Computed values

A Si atom (in SiH3; bonded to 3 H, and to O of the surface) of the adsorbed product of the step O-H* + SiH3(NiPr2) → O-SiH3* + HNiPr2 on amorphous InGaZnO4 with a surface OH density of 6.9 nm⁻² (adsorbed at an areal density of 0.86/nm²) was studied in HSE06 ΔSCF on r²SCAN+rVV10 geometries (remark: its lab check passed, but had no case like this; one small patch, and a learned potential made the glass; the surface is metastable, as it has a lower form; the product may have lower forms), where its core-level Si 2p3/2 binding energy (from the vacuum level of the adsorbate-free surface, calibrated to one measured line) equals 106.10 eV.